Calculated properties

N impurity at the bcc-Mo Σ11(113)[1-10] STGB, one impurity atom per 0.99 nm² by DFT (PBEsol) (remark: the same calculation in r2SCAN missed its lab check) -> solute trapping energy at the most stable trap site relative to an interstitial site in bulk Mo, negative if trapped -2.49 eV